First-principles data

* bare Ge(100)-p(2×2), buckled-dimer reconstruction, reaction Hf(NMe2)3* → Hf(NMe2)2* + NMe2* (further dissociation; following Hf(NMe2)4 → Hf(NMe2)3* + NMe2*; the grafted Hf is bonded to three Ge of the surface), slab model with a 1.28 nm² lateral cell: r2SCAN+rVV10 length of the newly formed N-Ge bond in the product 1.95 Å